| Crystal | Symmetry | Case | Theory | Result |
|---|---|---|---|---|
| ordered Sc0.875Al0.125N | C2/m, No. 12 | - | PET-OMat-S (machine-learned potential) | Hill-averaged shear modulus GH 146.2 GPa; isotropic Young's modulus in the Voigt–Reuss–Hill (VRH) scheme 351.3 GPa |
| Zr-Mg compound Zr3Mg | Pm-3m, No. 221 | - | DFT-PBE | D(E) averaged from about 0.2 eV below to about 0.2 eV above EF 1.111 states/eV per atom; ⟨vF⟩ 2.200 10⁵ m/s; directionally averaged bare plasma frequency 2.665 eV; direction-averaged ρλ 18.83 10⁻¹⁶ Ω m² |
| In3AlN4 | Cm | -1.5% biaxial strain in the (001) plane | DFT-r2SCAN | a 12.42 Å; lattice parameter b 3.372 Å; length of lattice vector c 5.993 Å; density ρ 6.353 g/cm³; mean distance to the closest neighbouring atom 2.011 Å; shortest center-to-vertex distance in the N coordination polyhedron 1.899 Å |
| WReS4 | P-6m2 | - | DFT-PBE | D(E) averaged from about 0.2 eV below to about 0.2 eV above EF 0.600 states/eV per atom |